At the r2SCAN+rVV10 level, the ligand transfer F* + BCl3 → Cl* + BFCl2, which hands Cl to a top Zr atom (originally bonded to 5 F and 3 O; already with 2 Cl in place of as many F) on fluorinated m-ZrO2(-111), F areal density 18.0 × 10¹⁴ cm⁻² (periodic surface cell, 1.33 nm² in area) (remark: not checked against measurements; the starting surface has a lower form; the surface is metastable, as it has a lower form) shows an initial-state adsorption energy E_ads (negative values indicate binding) of -0.50 eV.